First-principles data

AlSi3Te6 in P312 (spin-orbit: if heavy) was studied in Eliashberg theory (on r2SCAN's linear response, with PBEsol's spin-orbit correction), where its intrinsic coherence length ξ0 (r²SCAN, SOC-corrected where applicable) equals 119 nm and its λep⟨(ħω)²⟩ in r²SCAN, including any correction for spin–orbit coupling equals 143 meV². tetragonal pentatungsten trisilicide (spin-orbit: if heavy) was studied in Eliashberg theory (on r2SCAN's linear response, with PBEsol's spin-orbit correction), where its intrinsic coherence length ξ0 (r²SCAN, SOC-corrected where applicable) equals 116 nm, its relative width of the superconducting gap distribution on the Fermi surface in r2SCAN, with any spin-orbit coupling correction equals 29 % and its λep⟨(ħω)²⟩ in r²SCAN, including any correction for spin–orbit coupling equals 259 meV². Ga3SiTe2 in R3m (spin-orbit: if heavy) was studied in Eliashberg theory (on r2SCAN's linear response, with PBEsol's spin-orbit correction), where its intrinsic coherence length ξ0 (r²SCAN, SOC-corrected where applicable) equals 640 nm and its λep⟨(ħω)²⟩ in r²SCAN, including any correction for spin–orbit coupling equals 232 meV². AgTe2 in #205 (spin-orbit: if heavy) was studied in Eliashberg theory (on r2SCAN's linear response, with PBEsol's spin-orbit correction), where its intrinsic coherence length ξ0 (r²SCAN, SOC-corrected where applicable) equals 104 nm, its relative width of the superconducting gap distribution on the Fermi surface in r2SCAN, with any spin-orbit coupling correction equals 22 % and its λep⟨(ħω)²⟩ in r²SCAN, including any correction for spin–orbit coupling equals 62 meV².